First-principles data

the gas-phase ion-pair formation e⁻ + Et2O → CH3CH2OCH2CH2⁺ (rearranged) + H⁻ + e⁻ (parent molecule: diethyl ether) was studied in B2GP-PLYP-D3(BJ)//ωB97X-D3(BJ) (remark: not checked against measurements), where its thermodynamic energy threshold E_thr at 0 K equals 9.50 eV.
Within r²SCAN on r²SCAN+rVV10 geometries, an O atom (in a molecule with no bond to the surface; bonded to C; accepting 2 H bonds from O) of intact adsorbed HCOOH on α-cristobalite SiO2(101) surface with 4.9 single silanol groups per nm² (surface concentration Γ = 0.61 nm⁻²) is found to have a ground-state Bader charge of O of -1.23 e, a q_Bader(O) with the core hole (hole charge included) of -0.68 e and a ΔN_Bader of the adsorbate (core-hole state minus ground state, overestimates charge transfer) of 0.10.
Within PBEsol on HSE06 geometries, Cu substituting for Zn in ZnO (Q = 0, S = 1/2, point group ~Cs) (remark: not a gapped ground state in this method; its structure isn't quite that of the measured centre) is found to have a net spin magnetization summed over all Cu sites of 0.60 electrons, a net spin magnetization summed over all O sites of 0.36 electrons and a net spin magnetization summed over all Zn sites of 0.04 electrons.
Within DFT (PBEsol), the band of the C-H stretch of CH2 bonded to C and N (the 2nd highest in wavenumber of 3 such; 3 modes per cell) at the reacting site after the step Hf(NEtMe)4 → Hf(NEtMe)3* + NEtMe* on bare beta-Si3N4 (0001) (slab model with a cell area of 1.5 nm²) (remark: not checked against measurements; the product may have lower forms; rough, from few k-points) is found to have an infrared band strength per cell, summed over the two in-plane axes of 29 km/mol.